Calculated properties

According to DFT (r2SCAN), the rhodium platinum germanide Rh2PtGe in Cmcm, no. 63 has an average QTAIM atomic volume of Rh of 14.7 Å3, an average QTAIM atomic volume of Pt of 17.0 Å3 and an average QTAIM atomic volume of Ge of 11.1 Å3. According to r2SCAN shifted to the HSE06 gap, the rubidium silver mercury fluoride RbAg2Hg2F7 in Immm, no. 71 has a long-wavelength refractive index of 1.72, an ε∞ of 2.96, a refractive index at 589 nm of 1.78, a birefringence Δn at long wavelengths of 0.057, an optical anisotropy Δn (589 nm) of 0.082 and a direct absorption onset at α = 1 μm⁻¹ of 2.51 eV. According to r2SCAN+rVV10, the rubidium bismuth tin sulfide RbBiSnS3 in P21/m, no. 11 has an average electron effective mass of 0.42 m_0. At the DFT (r2SCAN) level, the cesium scandium plutonium oxide Cs2ScPu3O12 in R-3m, no. 166 shows an in-plane electron effective mass m*ab of 5.1 m_0 and an electron effective mass along c of 16 m_0.